bare W(110) slab, tetrakis(dimethylamido)hafnium adsorbed on a full inhibitor layer of butanethiol (bound by BuSH → C4H9S* + ½ H2; 6.1 per nm²), less one molecule per cell,, cell footprint 1.48 nm²
functional: r²SCAN+rVV10
remark: not checked against measurements; the reference layer relaxed to a lower form
E_ads of the molecule (negative = bound): -0.66 eV

bare Ru(0001) slab, reaction [C6H6N]* + CoCp2 → C5H5* + [C6H6N]Co(C5H5)* (CoCp2 = bis(cyclopentadienyl)cobalt) at a full inhibitor layer of aniline (bound by aniline → C6H6N* + ½ H2; 1.9 per nm²), cell footprint 1.57 nm²
functional: rev-vdW-DF2//r²SCAN+rVV10
remark: not checked against measurements
ΔE_TS (vs. separated reactants): -0.31 eV
ΔE‡ (from the adsorbed state): 0.65 eV
adsorbed-product state energy with respect to the isolated reactants: -0.83 eV

non-crystalline HfO2 with 6.7 surface OH groups per square nanometer, reaction OH* + OctPO3H2 → C8H18O3P* + H2O (with further changes of bonds; OctPO3H2 = octylphosphonic acid), cell footprint 2.39 nm²
functional: optB88-vdW//r²SCAN+rVV10
remark: not checked against measurements; one patch of a glass that a learned potential made; other bonds change too
reaction energy including product desorption, relative to the separated reactants: -2.57 eV

clean (100)-oriented TiN surface, TiBr4 adsorbed on a full inhibitor layer of butanethiol (bound by BuSH → C4H9S* + ½ H2; 5.6 per nm²), cell footprint 1.78 nm²
functional: r²SCAN+rVV10
remark: the reference layer relaxed to a lower form
d_min(Ti_molecule–H_inhibitor): 3.15 Å
z(Ti, precursor) − z(top heavy atom, undisturbed layer): 3.7 Å
q_Bader of the adsorbed molecule: -0.18 e

amorphous MoO3 with 4.1 OH per nm² (a model of molybdenum's native oxide), reaction Ru(EtCp)2 → C14H17Ru* + H* (by C-H scission; Ru(EtCp)2 = bis(ethylcyclopentadienyl)ruthenium) at a full inhibitor layer of butanethiol (bound by BuSH + OH* → C4H9S* + H2O; 4.1 per nm²), 1.46 nm² cell
functional: r²SCAN+rVV10
remark: not checked against measurements; a surface atom is drawn up, over an unknown barrier; one patch of a glass that a learned potential made
adsorbed-product state energy with respect to the isolated reactants: 0.59 eV

bare C54 TiSi2(001) surface, reaction [C2H6N]* + Ru(tmm)(CO)3 → [C2H6N]Ru(tmm)(CO)2* + CO (Ru(tmm)(CO)3 = tricarbonyl(trimethylenemethane)ruthenium) at a full inhibitor layer of bis(dimethylamino)dimethylsilane (bound by SiMe2(NMe2)2 → SiC4H12N* + C2H6N*; 1.3 per nm²), lateral cell area 1.57 nm², under 10 Pa of gas
functional: transition-state theory on rev-vdW-DF2//r²SCAN+rVV10
remark: not checked against measurements; a higher saddle may lie on the way; from a constrained structure, not a true saddle; the constraint may raise the top; the slab has a lower form; the true top may be higher; with estimated vibrations
Arrhenius activation energy of the surface reaction starting from the adsorbed state at 250 °C: 3.97 eV
log10(k/s⁻¹) from the adsorbed state at 250 °C: -25.1

Mo(110) surface covered by half a monolayer of oxygen on triply coordinated sites in a (2×1) pattern, reaction [C6H6N]* + MoO2Cl2 → Cl* + [C6H6N]MoO2Cl at a full inhibitor layer of aniline (bound by aniline → C6H6N* + ½ H2; 3.9 per nm²), less one molecule per cell,, lateral cell area 1.82 nm², under 10 Pa of gas
functional: transition-state theory on r²SCAN+rVV10
remark: not checked against measurements; a lower path may exist; from a constrained structure, not a true saddle; the top may be a constrained point on the way into the layer; with estimated vibrations
Arrhenius activation energy of the surface reaction starting from the adsorbed state at 400 °C: 1.94 eV
log10(ν / s⁻¹) of the reaction out of the adsorbed state at 400 °C: 13.6
log10(k/s⁻¹) from the adsorbed state at 400 °C: -0.9
log10 of the reaction probability per surface collision at 400 °C: -3.5

Si(100)-(2×1) surface with one OH and one H per dimer and all OH groups aligned on one side of the row, reaction O-H* + Hf(NEtMe)4 → O-Hf(NEtMe)3* + HNEtMe (Hf(NEtMe)4 = tetrakis(ethylmethylamido)hafnium), cell footprint 1.18 nm²
functional: rev-vdW-DF2//r²SCAN+rVV10
remark: not checked against measurements
adsorbed-product state energy with respect to the isolated reactants: -2.36 eV
reaction energy including product desorption, relative to the separated reactants: -1.60 eV
energy cost of desorbing the volatile by-product: 0.76 eV

bare Cu(111) slab, (ethylcyclopentadienyl)(pyrrolyl)ruthenium adsorbed on a full inhibitor layer of butanethiol (bound by BuSH → C4H9S* + ½ H2; 6.1 per nm²), less one molecule per cell,, cell footprint 1.48 nm²
functional: r²SCAN+rVV10
remark: not checked against measurements
E_ads of the molecule (negative = bound): -0.62 eV

bare Cu(111) vs. methylated a-SiO2 as a SiOCH model (2.8 nm⁻² Si-CH3, 1.4 nm⁻² OH), initial uptake of bis(cyclopentadienyl)dimethylhafnium with no inhibitor, partial pressure of the precursor: 10 Pa
functional: transition-state theory on r²SCAN+rVV10 (no better than guessing on published processes)
remark: this method missed its lab check on sticking probabilities; first steps on ideal surfaces, not a film's selectivity; one patch of a glass that a learned potential made; the limits are for a further step that takes 1 s or no time; the slab may have a lower form; this approach missed its lab check on selectivity; uptake on Cu(111) may be too high
lower limit of log10 of the uptake-rate ratio Cu(111)/SiOCH at 150 °C: -2.8
lower limit of log10 of the uptake-rate ratio Cu(111)/SiOCH at 250 °C: -1.9
lower limit of log10 of the uptake-rate ratio Cu(111)/SiOCH at 350 °C: -1.2
upper limit of the log10 uptake-rate ratio Cu(111)/SiOCH at 150 °C: 1.1
upper limit of the log10 uptake-rate ratio Cu(111)/SiOCH at 250 °C: 1.1
upper limit of the log10 uptake-rate ratio Cu(111)/SiOCH at 350 °C: 1.1

hydroxylated hexagonal La2O3(0001), with 10.0 OH per nm², reaction O-H* + Ru(EtCp)2 → O-Ru(EtCp)* + EtCpH (Ru(EtCp)2 = bis(ethylcyclopentadienyl)ruthenium) at a full inhibitor layer of aniline (bound by aniline + OH* → C6H6N* + H2O; 3.3 per nm²), less one molecule per cell,, 1.20 nm² cell, gas at 10 Pa
functional: transition-state theory on optB88-vdW//r²SCAN+rVV10
remark: not checked against measurements; the slab has a lower form; the surface has many forms, and lower ones may exist; with estimated vibrations
Arrhenius activation energy of the surface reaction starting from the adsorbed state at 250 °C: 2.48 eV
log10(k/s⁻¹) from the adsorbed state at 250 °C: -11.1
log10 of the reaction probability per surface collision at 250 °C: -19.3

non-crystalline SiO2 with 4.1 surface OH groups per square nanometer, reaction C6H15Si* + H2O → C6H16OSi + H* at a full inhibitor layer of butyl(dimethylamino)dimethylsilane (bound by SiMe2(nBu)(NMe2) + H* → SiC6H15* + C2H7N; 2.1 per nm²), cell footprint 1.45 nm²
functional: HSE06-D3(BJ)//r²SCAN+rVV10
remark: r2SCAN+rVV10 missed its lab check on layers' densities and losses; a higher saddle may lie on the way; one patch of a glass that a learned potential made; the slab has a lower form
ΔE‡ (from the adsorbed state): 1.45 eV
ΔE_TS (vs. separated reactants): 1.04 eV

bare Pt(111) slab, reaction C4H9S* → C4H8 + SH* at a full inhibitor layer of butanethiol (bound by BuSH → C4H9S* + ½ H2; 5.4 per nm²), cell footprint 1.67 nm²
functional: transition-state theory on optB88-vdW//r²SCAN+rVV10
remark: r2SCAN+rVV10 missed its lab check on layers' densities and losses; a higher saddle may lie on the way; the loss may only thin the layer; the reference surface relaxed to a lower form; with estimated vibrations
log10 of the net rate per site in s⁻¹ at 150 °C, ignoring competing reactions: -5.8
log10 of the net rate per site in s⁻¹ at 250 °C, ignoring competing reactions: -2.3
log10 of the net rate per site in s⁻¹ at 350 °C, ignoring competing reactions: 0.2
log10 of the net rate per site in s⁻¹ at 450 °C, ignoring competing reactions: 2.0

Si(110), with one H on each top Si atom versus methylated amorphous SiO2 (a model of SiOCH), with 2.8 Si-CH3 and 1.4 OH per nm², initial uptake of tricarbonyl(2,3-dimethylbutadiene)ruthenium with no inhibitor, partial pressure of the precursor: 10 Pa
functional: transition-state theory on ωB97M-V//r²SCAN+rVV10 (no better than guessing on published processes)
remark: r2SCAN+rVV10 missed its lab check on sticking probabilities; first steps on ideal surfaces, not a film's selectivity; one patch of a glass that a learned potential made; the limits are for a further step that takes 1 s or no time; the slab may have a lower form; this approach missed its lab check on selectivity; uptake on SiOCH may be too low
lower limit of the decadic logarithm of the H-terminated Si(110)/SiOCH uptake rate ratio at 250 °C: -2.7
lower limit of the decadic logarithm of the H-terminated Si(110)/SiOCH uptake rate ratio at 350 °C: -1.9
upper limit of log₁₀ of R(H:Si(110))/R(SiOCH) at T = 250 °C: -1.1
upper limit of log₁₀ of R(H:Si(110))/R(SiOCH) at T = 350 °C: 0.8

amorphous Al2O3 with 7.2 OH per nm², reaction O-H* + RuO4 → O-RuO3(OH)*, 1.11 nm² cell, gas at 10 Pa
functional: transition-state theory on r²SCAN+rVV10
remark: this method missed its lab check on sticking probabilities; one patch of a glass that a learned potential made; the slab has a lower form
lg(k_rev/s⁻¹), T = 250 °C: 4.1

H-terminated Si0.5Ge0.5(100)-(2×1) (one H per dimer atom), reaction Si-H* + SiCl4 → Si-Cl* + SiHCl3, cell footprint 1.22 nm²
functional: ωB97M-V//r²SCAN+rVV10
remark: r2SCAN+rVV10 missed its lab check on barriers; one random arrangement of the alloy
ΔE‡ (from the adsorbed state): 1.75 eV
ΔE_TS (vs. separated reactants): 1.32 eV

β-Si3N4(0001) surface with 6.0 Cl atoms and 6.0 NH groups per nm², (cyclopentadienyl)tris(dimethylamido)hafnium adsorbed, lateral cell area 1.50 nm², under 10 Pa of gas
functional: transition-state theory on r²SCAN+rVV10
remark: not checked against measurements
log10 of the fractional coverage of physisorbed or chemisorbed intact molecules in equilibrium with the gas at 250 °C, not counting reactions: -9.8

clean (100)-oriented TiC surface, reaction MoOCl4 → MoOCl3* + Cl*, cell footprint 1.21 nm²
functional: rev-vdW-DF2//r²SCAN+rVV10
remark: r2SCAN+rVV10 missed its lab check on barriers
ΔE‡ (from the adsorbed state): 0.61 eV
ΔE_TS (vs. separated reactants): -2.91 eV

native cobalt oxide, modelled as wurtzite CoO(0001) with 5.7 bridging OH/nm², reaction HfCl4 → HfCl3* + Cl* at a full inhibitor layer of (dimethylamino)trimethylsilane (bound by SiMe3(NMe2) + H* → SiC3H9* + C2H7N; 2.8 per nm²), cell footprint 1.40 nm²
functional: r²SCAN+rVV10
reacting Hf-O distance at the transition state: 3.20 Å
reacting Cl-Co distance at the transition state: 2.79 Å
reacting Hf-Cl distance at the transition state: 2.42 Å
reacting O-Co distance at the transition state: 2.08 Å

amorphous WO3 with 4.1 OH·nm⁻² representing the native oxide on tungsten, following the surface reaction O-H* + MoO2Br2 → O-MoO2Br* + HBr, reaction MoO2Br* + H2 → (MoO2Br·H2)* (with its H-H bond parted), lateral cell area 1.46 nm², under 10 Pa of gas
functional: transition-state theory on optB88-vdW//r²SCAN+rVV10
remark: not checked against measurements; a spin crossing wasn't calculated; one patch of a glass that a learned potential made; the path was followed in a higher electronic state; the product can fall back, so it assumes a further step that takes 1 s; with estimated vibrations
log10 of the net rate per site in s⁻¹ at 150 °C, ignoring competing reactions: -18.1
log10 of the net rate per site in s⁻¹ at 250 °C, ignoring competing reactions: -14.1
log10 of the net rate per site in s⁻¹ at 350 °C, ignoring competing reactions: -12.4
log10 of the net rate per site in s⁻¹ at 450 °C, ignoring competing reactions: -12.2